Simulation summary

crystal & space group & system & method & remark & result \\
\hline
gas-phase dissociative electron attachment e⁻ + MoCl3(PMe3)2 → MoCl2(PMe3)2 + Cl⁻ & - & - & r2SCAN-D4//ωB97X-D3(BJ) & not checked against measurements; a ground state's spin is unsure & thermochemical threshold energy at 0 K 0.20 eV \\
amorphous InGaZnO4 & - & O atom (of a hydroxyl; neighbours Ga at 1.95 Å (which has 4 O), In at 2.24 Å (6 O), In at 2.57 Å (5 O); H at 0.969 Å; 0.97 Å from the defect) at interstitial H (charge +1; as a hydroxyl; nearest metals Ga at 2.5 Å, In at 2.6 Å, In at 2.8 Å, Zn at 2.8 Å and Ga at 2.8 Å) & r2SCAN with half a core hole & such values missed their lab check; a learned potential made the glass & shift of the onset of the O K-edge absorption (relative to the same atom without the defect) 2.27 eV; shift of the centroid of the O K-edge absorption (relative to the same atom without the defect) 1.25 eV \\
bare W(110) & - & reaction MoOCl4 → MoOCl3* + Cl* at a full inhibitor layer of butanethiol (bound by BuSH → C4H9* + S* + ½ H2; 2.7 per nm²), less one molecule per cell,, 1.48 nm² cell & rev-vdW-DF2//r2SCAN+rVV10 & not checked against measurements & transition-state energy (relative to the separated reactants) -4.43 eV; activation barrier (from the adsorbed state) 0.18 eV \\
low quartz (silicon(IV) oxide) & - & Pt_{Si} center, net spin 1 μB at charge -3 and 0 μB at charge -4 & DD-r2SCAN & one charge is never the lowest (negative U); an unsure charge correction; one vibration describes it poorly; such values missed their lab check & Huang Rhys factor (charge -3, from the geometry of charge -4) 43; effective phonon energy (charge -3, along the -3/-4 configuration coordinate) 30 meV; Huang Rhys factor (charge -4, from the geometry of charge -3) 61; effective phonon energy (charge -4, along the -3/-4 configuration coordinate) 19 meV; emission width at 0 K (hole capture at charge -4) 0.57 eV \\
HfO2 + 6.25 at.% Si (cation basis), orthorhombic Pbca, antipolar & - & clamped to the polar phase's (111) plane at 0% biaxial strain, in its own lowest orientation, one quasi-random Hf30Si2O64 cell & HSE06 on r2SCAN+rVV10 geometries & not checked against measurements & energy relative to the polar Pca21 film 25.2 meV per formula unit \\
an isolated pair of neutral I and Bi atoms & - & lowest electronic state found, relative to the separate atoms & scalar-relativistic r2SCAN & not checked against measurements; lacks spin-orbit coupling, which matters here & interaction energy (2 Å apart) 5.946 eV; interaction energy (2.2 Å apart) 0.985 eV; interaction energy (2.4 Å apart) -1.298 eV; interaction energy (2.6 Å apart) -2.189 eV \\
amorphous SiOCN (hydrogen content 11 at.%, cell composition Si40O40N18C10H14) & - & reaction Si-C + HF → Si-F + H-C of one molecule with one Si-C bond, at the bond with the lowest transition state found & r2SCAN+rVV10 & barely checked against measurements; the glass is a bond-switching model; probably about 0.2 eV too low, to judge by coupled cluster on molecules & activation barrier (from the molecule's lowest state beside the bond) 1.12 eV \\
3C-carborundum & - & Al_{i} center, charge +3 & hybrid DFT (HSE06) & - & distance from Al to C (the 4 nearest C) 1.88 Å; stretching force constant between Al and C (the 4 nearest C) 12.6 eV/Å²; distance from Al to Si (the 6 nearest Si) 2.36 Å; stretching force constant between Al and Si (the 6 nearest Si) 9.9 eV/Å² \\
diamond cubic elemental silicon & - & W_{i} center, in the lowest form on its migration path & DFT-PBEsol & the same calculation in r2SCAN missed its lab check & isotropic principal value of the elastic dipole (positive if it expands the crystal) (charge 0) 0.6 eV \\
gaseous ClNO & - & name: nitrosyl chloride & ωB97M-V//ωB97X-D3(BJ) & not checked against measurements & vertical ionization energy 11.26 eV; adiabatic ionization energy (the cation is in loosely held pieces) 10.53 eV; vertical electron affinity 1.16 eV; adiabatic electron affinity (the anion is in loosely held pieces) 2.23 eV \\
alpha-molybdic anhydride & Pnma, no. 62 & K_{i} center & hybrid DFT (HSE06) & a lower state may be missing; this method missed its lab check on levels & zero phonon line (hole capture at charge 0) 3.21 eV; relaxation energy (hole capture at charge 0) 0.84 eV; mean phonon energy (hole capture at charge 0) 76 meV; classical barrier to nonradiative capture (hole capture at charge 0) 1.66 eV; emission peak if radiative (hole capture at charge 0) 2.37 eV; emission width at 300 K (hole capture at charge 0) 0.63 eV \\
an O vacancy in amorphous In-Ga-Zn oxide (In:Ga:Zn = 5:1:3) & - & mean over sites & DD-PBE0 + transition-state theory with r2SCAN prefactors & a learned potential made the glass; not checked against measurements & log10 of the lowest-barrier hop's rate per second (charge +2, the vacancy moves, at 100 °C) 3.6; log10 of the lowest-barrier hop's rate per second (charge +2, the vacancy moves, at 250 °C) 6.2; log10 of the lowest-barrier hop's rate per second (charge +2, the vacancy moves, at 400 °C) 7.7 \\
gaseous InBr2I⁺ & - & doublet, cation of: dibromoiodoindium & ωB97X-D3(BJ) & - & Hirshfeld charge on the In atom 0.68 e; least positive Hirshfeld charge on one Br atom -0.01 e; most positive Hirshfeld charge on one Br atom 0.04 e; Hirshfeld charge on the I atom 0.29 e; Hirshfeld spin population on the In atom 0.01; lowest Hirshfeld spin population on one Br atom 0.00 \\
a free-standing (111) film of 5 cation layers cut from polar orthorhombic (Pca21) HfO2 & - & polar axis c, with 1 × (O added as a peroxide) on each face per 45 Å² cell & one-shot HSE06 on r2SCAN+rVV10 orbitals and geometries & not checked against measurements; includes the effect of the field from its faces' net charge & excess energy per surface area (mean of both faces, relative to the crystal and free O2 at 0 K) 1.473 J/m²; energy relative to the bulk monoclinic (P21/c) phase and free O2 at 0 K 484.9 meV per cation; energy change from the bare film (per O added as a peroxide, taking up O2, negative if favorable) 0.327 eV \\
gas-phase dissociative ionization e⁻ + Ta(NtBu)H3 → Ta(NtBu)H2 + H⁺ + 2 e⁻ & - & - & B2GP-PLYP-D3(BJ)//ωB97X-D3(BJ) & not checked against measurements & thermochemical threshold energy at 0 K 16.96 eV \\
phosphosilicate glass with one P to eight Si (modelled as Si32P4O74) & - & reaction P-O + H2O → P-OH + H-O of one molecule with one P-O bond, at one 1.59 Å bond picked as typical, with the attacked P bonded to 4 O, and the leaving O to 2 P at an angle of 133° to the bond, at the transition state & r2SCAN+rVV10 & the glass is a bond-switching model; the highest of 2 saddles; the H passes by way of another atom; a higher saddle may lie on the way & Bader charge of the attacked P 3.76 e; Bader charge of the leaving O -1.48 e; Bader charge of the molecule's O -1.43 e; Bader charge of the transferred H 0.66 e \\
gaseous IrI & - & name: iridium monoiodide & ωB97M-V//ωB97X-D3(BJ) & not checked against measurements; includes a large, rough spin-orbit shift; probably a little low, as the bonds to iodine come out too short & vertical electron affinity 1.70 eV \\
HfZrO4 (hafnium zirconate) & Pc, no. 7 & N_{O}-Mg_{Hf} pair, an ordered alloy, in its lowest form at each charge & hybrid DFT (HSE06) & not checked against measurements & lowest principal value of the elastic dipole (positive if it expands the crystal) (charge +3, Fermi level at the valence band top) 4.2 eV; middle principal value of the elastic dipole (positive if it expands the crystal) (charge +3, Fermi level at the valence band top) 7.8 eV; highest principal value of the elastic dipole (positive if it expands the crystal) (charge +3, Fermi level at the valence band top) 17.8 eV \\
AlZr3 & Pm-3m, no. 221 & V_{Al} center & RPBE + transition-state theory with r2SCAN vibrations & the same calculation in r2SCAN missed its lab check on diffusion in compounds & log10 of the defect's own diffusion coefficient in cm²/s at 300 °C -17.5 \\
lanthanum-doped zinc blende AlN, 8.33 at.% on the cation sublattice & - & stress-free, one quasi-random Al44La4N48 cell & HSE06 on r2SCAN+rVV10 geometries & not checked against measurements & highest filled level relative to the wurtzite phase's (aligned at the anions) 0.19 eV; lowest empty level relative to the wurtzite phase's (aligned at the anions) -0.55 eV \\
As2Se3 & C2/m & B on As's site, on the 4i site with 6 Se neighbours at a mean 2.69 Å, with the pure elements as reservoirs & rev-vdW-DF2 with HSE06 band edges & not checked against measurements & formation energy with Fermi level in mid gap 0.79 eV; most stable charge with Fermi level in mid gap 0.00 e \\
a-InGaZnO (In:Ga:Zn = 4:1:1) & - & O atom (bonded to 3 In; 3.07 Å from the defect) at interstitial H (charge +1; as a hydroxyl; nearest metals In at 2.7 Å, In at 2.8 Å, In at 2.9 Å, In at 3.0 Å and In at 3.1 Å) & DFT (r2SCAN) & such values missed their lab check; a learned potential made the glass; includes a lasting rearrangement of the glass & quadrupole coupling C_Q of ¹⁷O 5.05 MHz; field-gradient asymmetry η 0.35 \\
the reaction Al(N(CH3)2)2* + RuCl2(CO)3* → Al(N(CH3)2)2Cl* + RuCl(CO)3* on Al-terminated RuAl(100) & - & - & r2SCAN+rVV10//rev-vdW-DF2 & this method puts whole depositions too far uphill & reaction energy (each species adsorbed separately) -1.47 eV \\
wurtzite AlN with 16.7% Zn and 16.7% Hf on the cation sublattice & - & (0001) film at -1% biaxial strain, one quasi-random Al32Zn8Hf8N48 cell & DFT-PBEsol & the same calculation in r2SCAN+rVV10 missed its lab check & optical permittivity perpendicular to c 5.54; optical permittivity along c 5.81 \\
non-crystalline In-Ga oxide of metal composition In:Ga = 1:2 & - & 48 Ga atoms, defect-free, quenched sample 2 & DFT (r2SCAN) & not checked against measurements; a learned potential made the glass & mean initial-state Ga 1s binding-energy shift (of the 29 bonded to 4 O, relative to the mean of all) 0.04 eV; mean initial-state Ga 1s binding-energy shift (of the 14 bonded to 5 O, relative to the mean of all) -0.06 eV; mean initial-state Ga 1s binding-energy shift (of the 5 bonded to 6 O, relative to the mean of all) -0.10 eV \\
In2S3 monolayer (α-In2Se3 prototype) & - & at -4% biaxial strain, in a form that is polar, but stacked as AbBaC, on the polar form's lattice & DFT (LDA) & not checked against measurements & energy relative to the polar form 14.30 meV per 5-atom cell \\
LiAl (lithium aluminide) & Fd-3m, no. 227 & Cl_{i} center & DFT (r2SCAN) & a host atom left its site as it relaxed & relaxation volume (256-site supercell) 36.1 Å³; distance from the defect atom to the nearest Li atom 2.23 Å \\
near-interface O vacancy with N incorporated in an amorphous Al2O3/bixbyite In2O3(001) stack & - & 1.9 Å into the amorphous Al2O3 from interface 1 & hybrid DFT (HSE06) & one site in one model & net spin moment (charge state +2) 1 μB; length of the N atom's shortest bond, to O (charge state +2) 1.37 Å; intrinsic atomic orbital (IAO) charge of the N atom (charge state +2) -0.32 e; largest Hirshfeld spin of one atom, on N (charge state +2) 0.66 μB \\
β-trisilicon tetranitride & - & V_{Si}-V_{N} pair, charge 0, spin 1/2, on the N site with 3 Si at a mean 1.73 Å, about Cs symmetry, nucleus: Si with 4 N at 1.63 to 1.77 Å, 4.28 Å from the atom with the most spin, mean of 2 alike & r2SCAN on HSE06 geometries & - & net spin on the atom (in its Voronoi cell) 0.003 electrons \\
the reaction CH3CO* → CH3C* + O* on Mo(110) & - & - & harmonic transition-state theory on r2SCAN+rVV10//rev-vdW-DF2 & the same calculation in rev-vdW-DF2 missed its lab check on barriers & log10 of the forward rate constant in s⁻¹ (200 °C) 10.7; log10 of the forward rate constant in s⁻¹ (300 °C) 11.2; log10 of the forward rate constant in s⁻¹ (400 °C) 11.5; log10 of the backward rate constant in s⁻¹ (300 °C, per site at unit coverages) -5.3 \\
TiSi2 (titanium disilicide) & Fddd, no. 70 & bound He–vacancy pair, with the vacancy on the Ti site,, He next to 10 Si and 4 Ti, including the vacancy's formation, He taken from He gas, removed Ti referred to the pure element & RPBE on rescaled r2SCAN geometries & not checked against measurements & solution energy (without zero-point energy) 5.14 eV; solution energy (with zero-point energy from r2SCAN) 5.24 eV \\
gas-phase ion-pair dissociation e⁻ + AlOCl2 → AlCl2⁺ + O⁻ + e⁻ & - & - & PBE0-D3(BJ)//ωB97X-D3(BJ) & not checked against measurements & thermochemical threshold energy at 0 K 10.98 eV \\